Simulation summary

When the (100) face of tetragonal RbZrFeAs<sub>2</sub> (space group No. 119) (4.2 Å thick layer) is calculated with GGA-PBEsol, the surface energy is 0.84 J m⁻².
We ran rigid-ion Morse (force field) on the (101) face of rutile GeO<sub>2</sub> (space group No. 136) (12.1 Å thick layer) and found that its surface energy is 2.14 J m⁻².
When a neutral W vacancy in TaWS4 (space group P-6m2) (24-atom cell) is calculated with r2SCAN+D3(BJ), the density of states within about 0.4 eV of the Fermi energy is 0.595 states/eV per atom.
When a neutral C-on-N antisite in TiHfCN (space group R3m) (28-atom cell) is calculated with GGA-PBE, the density of states within about 0.4 eV of the Fermi energy is 0.284 states/eV per atom.
When a 2D form of trigonal PbBrI (space group No. 156) (thickness of 2 layers) is calculated with LDA, the cleavage energy is 0.13 J m⁻².
When the (100) surface of LaAlO3 (space group I4/mcm) (5.4 Å film) is calculated with HSE06@PBE, the E<sub>vac</sub> − E<sub>CBM</sub> is 1.51 eV.
When a 2D form of rhombohedral BiSbTe<sub>3</sub> (space group No. 160) (1 ML) is calculated with HSE, the calculated minimum vertical band gap is 1.385 eV.
When the (001) face of cubic SnOS (space group No. 198) (5.7 Å thick layer) is calculated with LDA, the surface energy is 0.54 J m⁻².
When Cu substituting for Zn (site 1 of 3) in MgCd3Zn4O8 (space group Cm) (25% Cu) is calculated with HSEsol, the calculated largest energy gap near the Fermi level is 1.805 eV, the calculated energy gap between occupied and unoccupied states is 1.805 eV, the total magnetic moment per cell is 1 μ_B and the maximum atom-resolved spin moment is 0.743 μ_B.
We ran LDA on a neutral As-on-In antisite defect (As<sub>In</sub>) (next to 1 As and 5 Br) in a sheet of Bi<sub>2</sub>In<sub>2</sub>As<sub>3</sub>Br<sub>3</sub> (simulation box of 20 atoms) and found that its calculated largest energy gap near the Fermi level is 0.431 eV and its calculated energy gap between occupied and unoccupied states is 0.431 eV.
When N at the O position (N<sub>O</sub>) (site 3 of 3) in monoclinic Sr<sub>2</sub>CaTeO<sub>6</sub> (space group No. 14) (doped with 8.33% nitrogen) is calculated with GGA-PBEsol, the total magnetic moment per cell is 0.999 μ_B and the maximum atom-resolved spin moment is 0.515 μ_B.
We ran MACE-MPA-0+D3(BJ) (machine-learned potential) on a neutral O vacancy (V<sub>O</sub>) (site 4 of 4) in tohdite (HAl<sub>5</sub>O<sub>8</sub>) (28-atom supercell, elemental reference states) and found that its formation enthalpy is 8.08 eV.